Calculated properties

## NiIr3Sb12 in R-3
r2SCAN+rVV10 results
states at Fermi level with spin-orbit coupling: 0.30 per eV per atom

## Y2Pt7Ga12 in P-6
r²SCAN results
states at Fermi level with spin-orbit coupling: 0.21 per eV per atom